0.5 ML O(3-fold hollow)/Mo(110)-(2×1), surface Mo atom (bonded to O and 10 Mo, and to 2 F of the adsorbate; 1.1 Å below the adsorbate-free surface's top heavy atom) beside intact adsorbed MoF6, surface coverage 0.89 nm⁻²; r2SCAN ΔSCF on r2SCAN+rVV10 geometries (remark: its lab check passed, but had no case like this; partly dissociated, with a bond stretched by over 18%; at best metastable, as a reacted form is lower; a bond of the surface opens); core-level Mo 3d5/2 binding energy (from the Fermi level, calibrated to one measured line): 228.38 eV; core-level Mo 3d5/2 binding-energy shift (relative to the substrate's own line): 0.49 eV; initial-state part of the Mo 3d5/2 shift (relative to the substrate's own line): 0.58 eV; final-state (screening) part of the Mo 3d5/2 shift (relative to the substrate's own line): -0.09 eV